Simulation summary

[r2SCAN] Mg8IrAu2 (C2/m, #12): bulk resistivity times mean free path along the axis where the product is largest = 19.2 ×10⁻¹⁶ Ω m²
[r2SCAN] La3Pt2ZnIn3 (P-62m): bulk resistivity times mean free path along the axis where the product is largest = 43.8 ×10⁻¹⁶ Ω m²
[r2SCAN+rVV10] Ba2IrPdN (P4/mmm, #123): bulk resistivity times mean free path along the axis where the product is largest = 118 ×10⁻¹⁶ Ω m²
[r2SCAN] CoZn13 (C2/m): bulk resistivity times mean free path along the axis where the product is largest = 19.5 ×10⁻¹⁶ Ω m²
[r2SCAN] Sr2NiIr2 (Immm, #71): bulk resistivity times mean free path along the axis where the product is largest = 188 ×10⁻¹⁶ Ω m²
[r2SCAN] PrRhZn (Pnma, #62): bulk resistivity times mean free path along the axis where the product is largest = 39.4 ×10⁻¹⁶ Ω m²
[r2SCAN] BaAg5Ga2 (Immm): bulk resistivity times mean free path along the axis where the product is largest = 23.3 ×10⁻¹⁶ Ω m²
[r2SCAN] NaEu3Ti4O12 (Pm, #6): bulk resistivity times mean free path along the axis where the product is largest = 366 ×10⁻¹⁶ Ω m², current spin polarization = 98 %
[r2SCAN] Zr2SnSb2 (P4/mbm, #127): bulk resistivity times mean free path along the axis where the product is largest = 27.3 ×10⁻¹⁶ Ω m²
[r2SCAN] Sc4Rh5Cu (P4/mmm, #123): bulk resistivity times mean free path along the axis where the product is largest = 18.1 ×10⁻¹⁶ Ω m²
[r2SCAN] TiRhGa2 (Cmcm, #63): bulk resistivity times mean free path along the axis where the product is largest = 24.6 ×10⁻¹⁶ Ω m²
[r2SCAN] V2WAl (P4/mmm): bulk resistivity times mean free path along the axis where the product is largest = 43.2 ×10⁻¹⁶ Ω m²
[r2SCAN] Mg3Cu2 (P4/mbm, #127): bulk resistivity times mean free path along the axis where the product is largest = 14.5 ×10⁻¹⁶ Ω m²
[r2SCAN] YIrZn2 (Pnma, #62): bulk resistivity times mean free path along the axis where the product is largest = 36.2 ×10⁻¹⁶ Ω m²
[r2SCAN] WPd2Au (P4/mmm, #123): bulk resistivity times mean free path along the axis where the product is largest = 13.1 ×10⁻¹⁶ Ω m²
[r2SCAN+rVV10] Ba4GaBi8 (Pmm2, #25): bulk resistivity times mean free path along the axis where the product is largest = 103 ×10⁻¹⁶ Ω m²
[r2SCAN] Ta3V2W (Cmmm, #65): bulk resistivity times mean free path along the axis where the product is largest = 20.7 ×10⁻¹⁶ Ω m²
[r2SCAN] Rh5Zn4Ga (P4/mmm, #123): bulk resistivity times mean free path along the axis where the product is largest = 13.3 ×10⁻¹⁶ Ω m²
[r2SCAN+rVV10] Y5Te7 (C2/m, #12): bulk resistivity times mean free path along the axis where the product is largest = 258 ×10⁻¹⁶ Ω m²
[r2SCAN] Sc4Ta2In3C3 (C2/c, #15): bulk resistivity times mean free path along the axis where the product is largest = 96.1 ×10⁻¹⁶ Ω m²
[r2SCAN] Ta2Ru3Pd3 (Pmmm, #47): bulk resistivity times mean free path along the axis where the product is largest = 18.5 ×10⁻¹⁶ Ω m²
[r2SCAN] Sc2ZnSn (P4/mmm, #123): bulk resistivity times mean free path along the axis where the product is largest = 20.7 ×10⁻¹⁶ Ω m²
[r2SCAN+rVV10] Ca2Ge2Bi (Cmmm, #65): bulk resistivity times mean free path along the axis where the product is largest = 22.1 ×10⁻¹⁶ Ω m²
[r2SCAN] Zr2Mn2C3 (C2/m): bulk resistivity times mean free path along the axis where the product is largest = 301 ×10⁻¹⁶ Ω m²